Simulation summary

According to DFT (r2SCAN), Cl solute at the Σ9(221)[1-10] STGB in fcc Ir (one solute per 0.89 nm² of boundary area) (remark: not checked against measurements) has a FS segregation energy with the solute staying at the site exposed by cleavage, substitutional site in bulk Ir as zero (negative = bound) of -5.79 eV.